{"formula": "PbSiO₄", "sg": "P2/c", "xc": "WC", "theoretical direct band gap [eV]": 0.699}
{"formula": "SrIn₂PbCl₆", "sg": "R3", "xc": "DFT-HSE06", "theoretical direct band gap [eV]": 4.358}
{"formula": "MgB₂SiO₆", "sg": "R3̄", "xc": "r²SCAN50", "theoretical direct band gap [eV]": 11.89}
{"formula": "Li2MgPbSe4", "sg": "I-4", "xc": "DFT-HSE06", "theoretical direct band gap [eV]": 1.911}
{"formula": "Sn₃S₂Se₄", "sg": "Cm", "case": "(001) plane strained biaxially by +1.5%, remaining dimensions unchanged", "xc": "r²SCAN+D3(BJ)", "theoretical direct band gap [eV]": 1.123}
{"formula": "NaS", "sg": "P6̄m2", "xc": "DFT-HSE06", "theoretical direct band gap [eV]": 2.605}
{"formula": "CdZn3Se3Te", "sg": "Pmm2", "case": "+2.4% uniaxial strain along [010]", "xc": "DFT-HSE06", "theoretical direct band gap [eV]": 1.716, "E_strain [meV/atom]": 2.967, "longitudinal stress in uniaxial tension (+) or compression (−) [GPa]": 1.513}
{"formula": "AgSc₂AsSe₂", "sg": "I4̄m2", "xc": "revTPSS", "theoretical direct band gap [eV]": 1.567}